First-principles data

| Formula | Space group | Case | Theory | Remark | Result | measured |
|---|---|---|---|---|---|---|
| tetragonal palladous oxide | P42/mmc, #131 | point defect O_i (q = 0), supercell of 32 atoms, under palladium-rich conditions | DFT-r2SCAN | doubtful: it includes the strain energy of another functional's geometry | formation energy 3.12 eV | - |
| ordered Al0.5Ga0.5As0.25P0.25Sb0.5 | Pm, #6 | point defect Al_Sb (q = 0) (site 2 of 2), 32-atom simulation cell | rSCAN | doubtful: the moment doesn't fit the electron count, so bands are partly filled on this k-mesh | net spin moment of the cell 0.707 μB; largest spin moment on one atom 0.053 μB | - |
| Pd3PtGeSi3 | Pm | - | DFT (LDA) | doubtful: it includes the strain energy of another functional's geometry | energy of mixing from Pt4GeSi3 and Pd4GeSi3 in the Pm structure -8.818 meV/atom | - |
| AlAs (aluminium arsenide) | - | (001) film, about 8 Å thick, with indium in place of the outermost aluminum | DFT-PBE | - | density of states within about 0.2 eV of the Fermi level 0.428 states/eV per atom | - |
| wurtzite carborundum | - | point defect B_C, substituted fraction x = 1/18 | DFT-PBEsol | - | theoretical widest gap near the Fermi level 1.798 eV; theoretical gap between filled and empty levels 0.000 eV | undoped SiC (2H, P63mc): band gap 3.3 eV (298 K, indirect, approximate) |
| ordered Sc0.5Al0.5N | C2/m, #12 | point defect V_Al (q = 0) (site 2 of 2), 24-atom simulation cell | DFT-r2SCAN | - | mean outward shift of the defect site's first shell of neighbours 0.154 Å; largest shift of a host atom 0.182 Å | - |
| ordered Mg0.5Zn0.5Se | P3m1, #156 | point defect Ga_Mg, with 11.1% gallium | DFT-HSE06 | - | theoretical widest gap near the Fermi level 2.099 eV; theoretical gap between filled and empty levels 0.000 eV; largest spin moment on one atom 0.168 μB | - |
| ordered WS1.25Se0.75 | P3m1, #156 | point defect Cl_S (site 4 of 5), substituted fraction x = 1/15 | PBE+D3(BJ) | doubtful | net spin moment of the cell 0.351 μB; largest spin moment on one atom 0.062 μB | - |
| ordered NbWS1.5Se2.5 | P3m1, #156 | point defect Se_S (q = 0) (site 3 of 3), 36-atom simulation cell | PBE+D3(BJ) | - | mean outward shift of the defect site's first shell of neighbours 0.043 Å; largest shift of a host atom 0.050 Å | - |
| 2H-stannic sulfide | P-3m1, #164 | sheet, 1 monolayer | PBE+D3(BJ) | - | ionization energy 6.75 eV | SnS2 (P-3m1): ionisation energy 6.54 eV |
| AlCNb2 MAX phase | - | point defect B_C, with 12.5% boron | DFT (LDA) | - | density of states within about 0.4 eV of the Fermi level 0.373 states/eV per atom | - |
| intermetallic ScMnAu4 | C2/m, #12 | - | DFT-PBE | - | volume 17.8 Å³/atom | - |
| hafnium titanium nitride (HfTiN) | Cmmm, #65 | - | DFT-PBEsol | - | lattice constant a 6.953 Å; lattice constant b 7.488 Å; lattice constant c 3.121 Å; density 9.825 g/cm³; mean distance to the nearest neighbour 2.120 Å; shortest distance between two atoms 2.085 Å | - |
| (100)-oriented tetragonal zirconium(IV) oxide surface | - | 9.1 Å slab | DFT-PBEsol | - | electron affinity 2.17 eV | ZrO2 (phase not stated): electron affinity 2.5 eV |
| HfS2 (hafnium(IV) sulfide) | - | sheet | DFT-PBEsol | - | electron affinity 5.91 eV | - |
| Ga8Se7S | Cm | - | PBE+D3(BJ) | - | hole mass (harmonic mean over directions) 0.226 m_e | - |